Calculated properties

* bare Ru(0001) vs. a-HfO$_2$ (6.7 OH/nm²), initial uptake of tetrakis(dimethylamido)hafnium after the inhibitor 1,3-dimethylimidazol-2-ylidene (100 Pa; a layer with a one-molecule gap in each cell wherever it stays), gas-phase precursor at a pressure of 10 Pa: transition-state theory on r2SCAN+rVV10 (no better than guessing on published processes) (remark: this method missed its lab check on sticking probabilities; first steps on ideal surfaces, not a film's selectivity; one patch of a glass that a learned potential made; this approach missed its lab check on selectivity; uptake on Ru(0001) is rough) log10 of the uptake rate ratio of Ru(0001) to HfO$_2$ at 150 °C -11.9, log10 of the uptake rate ratio of Ru(0001) to HfO$_2$ at 250 °C -11.7, log10 of the uptake rate ratio of Ru(0001) to HfO$_2$ at 350 °C -11.5